Simulation summary

Q: What does GGA-PBEsol give for the (112̄0) surface plane of hexagonal YVN₂ (#194) (7.7 Å thick film) (remark: doubtful)?
A: The WF is 2.86 eV.

Task: estimate the WC result for the (100) surface plane of monoclinic ScSeS (#4) (3.7 Å thick film) (remark: doubtful: the cell's symmetry or starting geometry may have kept it from a lower structure).
Answer: density of electronic states g(E) within roughly 0.2 eV on either side of the Fermi level 0.176 states/eV per atom

Q: What does HSE give for the neutral point defect Va_Rh in tetragonal Rh₂Pt (#139) (27-atom cell, Pt-rich growth conditions) (remark: doubtful: it includes the strain energy of another functional's geometry)?
A: The formation energy E_f is 1.43 eV.

Q: What does MACE-MPA-0 (machine-learned potential) give for tetragonal CoNiCu (#99) (remark: without LO-TO splitting)?
A: The highest optical phonon frequency at Γ is 260 cm^-1.

Q: What does HISS give for the (101) surface of Ta2WSi2 (P4/mbm) (12.4 Å film)?
A: The density of electronic states g(E) within roughly 0.2 eV on either side of the Fermi level is 0.361 states/eV per atom.

Q: What does HSE give for a neutral Ba vacancy in Ba2Se3 (Cmc21) (30-atom cell)?
A: The theoretical largest Eg near the Fermi energy is 1.970 eV and the theoretical energy gap between occupied and unoccupied states is 1.970 eV.

Q: What does GGA-PBEsol give for In2Al2SeS3 (Cm)?
A: The density of electronic states g(E) within roughly 0.4 eV on either side of the Fermi level is 0.079 states/eV per atom.

Task: estimate the GGA-PBEsol result for the point defect C_N (next to 6 Sc) in cubic ZrSc₃N₄ (#221) (site fraction 1/16) (remark: doubtful).
Answer: density of electronic states g(E) within roughly 0.4 eV on either side of the Fermi level 0.140 states/eV per atom

Q: What does r²SCAN give for the point defect Zr_Mo (site 1 of 3) in rhombohedral WMo₅N₆ (#155) (site fraction 1/20)?
A: The unit-cell edge length a is 4.971 Å, the lattice constant c is 17.12 Å, the mean dopant-site bond length (CN = 6) is 2.237 Å and the per-atom volume change ΔV/V0 is 0.792 %.

Task: estimate the AM05 result for the (112̄0) surface plane of hexagonal WMo₃Ru₄ (#187) (6.9 Å thick film) (remark: doubtful: it includes the strain energy of another functional's geometry).
Answer: surface energy σ 3.22 J/m²

Q: What does HSE give for Ti2CrIr (P4/mmm)?
A: The density of electronic states g(E) within roughly 0.4 eV on either side of the Fermi level is 0.666 states/eV per atom.

Task: estimate the HISS result for the (110) surface plane of tetragonal TaCu₂Al (#99) (4.0 Å thick film).
Answer: theoretical band gap 0.00 eV